MgMoF5 (C2/c), neutral F vacancy (site 1 of 3), 28-atom cell / hybrid DFT (HSE06) (remark: not the ground state; doubtful: the run may have ended in a false, metastable or unconverged electronic or spin state) / calculated widest DOS gap near the Fermi level EF 1.528 eV / calculated E_LUMO − E_HOMO 1.528 eV / net spin magnetic moment per cell 7 μ_B
rhombohedral Bi2HfO6Sr (R3, No. 146), Sb_Bi center (site 2 of 2), substituted fraction x = 1/6 / revTPSS / calculated widest DOS gap near the Fermi level EF 3.026 eV / calculated E_LUMO − E_HOMO 3.026 eV
CsRbLa2O4 (P-6m2), Hf substituting for La, 1 in 8 / AM05 / calculated widest DOS gap near the Fermi level EF 2.966 eV / calculated E_LUMO − E_HOMO 0.000 eV
Ge6S3SeTe2 (P1), neutral Se-on-Te antisite (site 1 of 2), 24-atom cell / HSE03 / calculated widest DOS gap near the Fermi level EF 0.379 eV / calculated E_LUMO − E_HOMO 0.379 eV